Calculated properties

| Formula | Space group | Case | Theory | Remark | Result |
|---|---|---|---|---|---|
| (21-30) C14 ZrFe2 surface | P63/mmc | - | r²SCAN | - | surface formation energy 2.48 J/m^2 |
| Fe5B | P-6m2 | - | r²SCAN | - | volume 11.1 Å3/atom |
| ZrTi5N6 | C2/m | compare: mixture | PBEsol against the same mixture relaxed again | - | formation energy with respect to competing phases (PBEsol) 36 meV per atom |
| Sc2Fe3Si | P63/mmc | - | r²SCAN | - | bulk modulus B0 126 GPa |
| ThCo2H6 | P6/mmm | - | r²SCAN | - | ρ 8.26 g/cm3; energy relative to competing phases 25 meV per atom; E_coh per atom 3.60 eV/atom; electronic DOS g(EF) 0.13 per eV per atom |
| Sc3CuGa2 | P-3m1 | - | r²SCAN | - | shear elastic modulus 44 GPa; elastic modulus (E) 113 GPa |
| Ho2Ta2C3 | C2/m | - | r²SCAN | - | shear elastic modulus 121 GPa; elastic modulus (E) 293 GPa |
| MgHfN2 | I41/amd | - | r²SCAN | - | ρ 8.59 g/cm3; energy relative to competing phases -158 meV per atom; E_coh per atom 6.09 eV/atom |
| wurtsalt ZnZrN2 | P3m1 | - | r2SCAN+rVV10 | - | shear elastic modulus 89 GPa; elastic modulus (E) 231 GPa |
| (311) Fe3Co surface | P4/mmm | - | r²SCAN | - | vacuum work function 4.16 eV |
| CuCdAlS3 | C2221 | - | r²SCAN | - | volume 20.5 Å3/atom |
| La2IrO6 | P21/c | - | PBEsol+DMFT at 600 K | - | minimum of the magnetic-ion character at the VBM and at the CBM (DMFT, 0 if gapless or if the gap is set by a wide band) 43 % |
| GeSi7 | P-43m | (111) surface | r2SCAN+rVV10 | may be polar | surface formation energy 1.75 J/m^2 |
| Sc12Co6Ga | Im-3 | - | r²SCAN | - | computed VBM–CBM gap 0.00 eV |
| MgHfO3 | R3c | (11-26) surface | r²SCAN | - | surface formation energy 1.89 J/m^2 |
| Na2OsO4 | P-62m | - | r2SCAN+rVV10 | - | magnetic moment 0.00 Bohr magnetons per atom |